Simulation summary

Mo(110) slab, initially bare, with S surface coverage of 3.6 atoms per square nanometre, cell area 0.84 nm² by r²SCAN+rVV10 → mean Bader charge of added S bonded to 4 Mo -0.90 e, mean length of the S-Mo bonds formed by added S with Mo coordination number 4 2.578 Å
otherwise bare Y2O3(111) slab in the bixbyite structure carrying 1.5 adsorbed HCl per nm², cell area 1.94 nm² by r²SCAN+rVV10 → mean Bader charge of added H bonded to 1 O 0.57 e, mean length of the H-O bonds formed by added H with O coordination number 1 0.961 Å
hydroxyl-terminated anatase-phase TiO2(001) carrying 4.7 singly coordinated OH groups per nm², after 1.6 OH groups per nm² were each replaced by one Cl, cell area 1.28 nm² by r²SCAN+rVV10 → mean Bader charge of added Cl bonded to 1 Ti -0.60 e, mean length of the Cl-Ti bonds formed by added Cl with Ti coordination number 1 2.290 Å
Br/Si(100), coverage 6.8 Br nm⁻², adsorbed on the clean p(2×2) buckled-dimer reconstruction, cell area 1.18 nm² by r²SCAN+rVV10 → mean Bader charge of added Br bonded to 1 Si -0.68 e, mean length of the Br-Si bonds formed by added Br with Si coordination number 1 2.221 Å
4H-SiC(0001), with one H on each top Si atom, after adsorbing 4.1 HF per nm², 0.98 nm² cell by r²SCAN+rVV10 (remark: a rebuilt layer, which a real surface needn't reach; on the hexagonally stacked one of this polytype's two terraces) → mean Bader charge of added H bonded to 1 Si -0.70 e, mean length of the H-Si bonds formed by added H with Si coordination number 1 1.480 Å
restructured amorphous SiO2 bearing OH groups, of which 0.7 per nm² have been replaced with chlorine, cell area 1.45 nm² by r²SCAN+rVV10 (remark: one patch of a glass that a learned potential made) → mean Bader charge of added Cl bonded to 1 Si -0.78 e, mean length of the Cl-Si bonds formed by added Cl with Si coordination number 1 2.019 Å
O/Ge(100), coverage 3.1 O nm⁻², adsorbed on the clean p(2×2) buckled-dimer reconstruction, cell area 1.28 nm² by r²SCAN+rVV10 (remark: a rebuilt layer, which a real surface needn't reach) → mean net Bader charge on added O coordinated to 3 Ge and lying more than 0.6 Å below at least one of them -1.30 e, avg. O-Ge bond length (added O bonded to 3 Ge, ≥1 of them over 0.6 Å above it) 1.952 Å
Si0.5Ge0.5(100)-(2×1), with one H on each dimer atom, after adsorbing 0.8 HF per nm², cell area 1.23 nm² by r²SCAN+rVV10 (remark: a rebuilt layer, which a real surface needn't reach; one random arrangement of the alloy) → mean Bader charge of added F bonded to 1 Si -0.89 e, mean length of the F-Si bonds formed by added F with Si coordination number 1 1.619 Å